Simulation summary

Si4GeC3 [P-43m] / PBEsol / excess enthalpy over a mechanical mixture of F-43m SiC and F-43m SiGe 396.2 meV atom⁻¹
Si2GeC [P-4m2] / PBEsol (remark: doubtful: the cell and its end members may not have kept one structure) / excess enthalpy over a mechanical mixture of F-43m SiC and F-43m SiGe 411.2 meV atom⁻¹